Computed values

DFT (r2SCAN) predicts that ordered La2Sn0.5Ge0.5 [P21/m, monoclinic] has a max. atomic-sphere spin moment m_s of 0.23 μB. r²SCAN+rVV10 predicts that Rb2USnS4 [P2/m, monoclinic] has a max. atomic-sphere spin moment m_s of 1.92 μB. DFT (r2SCAN) gives FePt9Ga2 [P4/mmm, tetragonal] a max. atomic-sphere spin moment m_s of 3.64 μB. DFT (r2SCAN) predicts that Hf4MnNiP2 [Pm] has a max. atomic-sphere spin moment m_s of 2.58 μB. DFT (r2SCAN) predicts that WFeP [Pnma] has a max. atomic-sphere spin moment m_s of 0.17 μB and a min E(other magnetic orders) − min E(altermagnetic orders) of -2.2 meV per magnetic atom. DFT (r2SCAN) predicts that Hf2VAuN [P4/mmm] has a max. atomic-sphere spin moment m_s of 1.55 μB. r²SCAN+rVV10 predicts that CsTlNpSe3 [P21/m] has a max. atomic-sphere spin moment m_s of 3.03 μB. DFT (r2SCAN) predicts that Zr2MnPt3Si4 [P-4m2, tetragonal] has a max. atomic-sphere spin moment m_s of 3.02 μB. DFT (r2SCAN) gives V4P3 [C2/m, monoclinic] a max. atomic-sphere spin moment m_s of 1.25 μB. r²SCAN+rVV10 predicts that MnSe [P4/nmm, tetragonal] has a max. atomic-sphere spin moment m_s of 4.09 μB. DFT (r2SCAN) predicts that NiScIO6 [P-31c, trigonal] has a max. atomic-sphere spin moment m_s of 1.70 μB, an avg. spin splitting (VBM − 1 eV to VBM) of 0.018 eV, a mean spin splitting ⟨ΔE_s⟩ of the empty bands (lowest 1 eV) of 0.021 eV and a min E(other magnetic orders) − min E(altermagnetic orders) of 2.9 meV per magnetic atom. DFT (r2SCAN) gives AgPdP2O7 [C2, monoclinic] a max. atomic-sphere spin moment m_s of 1.12 μB. DFT (r2SCAN) gives V4Pd5Pt4 [I4/m, tetragonal] a max. atomic-sphere spin moment m_s of 1.50 μB, an avg. spin splitting (VBM − 1 eV to VBM) of 0.067 eV, a mean spin splitting ⟨ΔE_s⟩ of the empty bands (lowest 1 eV) of 0.070 eV, a largest transport spin polarization of 31 % and a min E(other magnetic orders) − min E(altermagnetic orders) of 4.4 meV per magnetic atom. r²SCAN+rVV10 gives SrGdAgSe2S [Cmcm, orthorhombic] a max. atomic-sphere spin moment m_s of 6.98 μB and a min E(other magnetic orders) − min E(altermagnetic orders) of -0.6 meV per magnetic atom. r²SCAN+U gives AgCo(SO4)2 [C2/m, monoclinic] a max. atomic-sphere spin moment m_s of 2.64 μB. r²SCAN+U+rVV10 gives LiTl2MnCl5 [Cmc21, orthorhombic] a max. atomic-sphere spin moment m_s of 4.47 μB, an avg. spin splitting (VBM − 1 eV to VBM) of 0.011 eV, a mean spin splitting ⟨ΔE_s⟩ of the empty bands (lowest 1 eV) of 0.005 eV and a min E(other magnetic orders) − min E(altermagnetic orders) of 0.0 meV per magnetic atom.